{"compound": "ZrTiGe2Si2", "space_group": "F222", "method": "DFT-LDA", "remark": "doubtful: it includes the strain energy of another functional's geometry", "energy of mixing ΔE_mix (reference states: TiGeSi and ZrGeSi, both in space group F222) [meV per atom]": 30.47}